Calculated properties

1. MgSc2Co [P4/mmm], (110) surface, 8.8 Å film: LDA workfunction 3.7 eV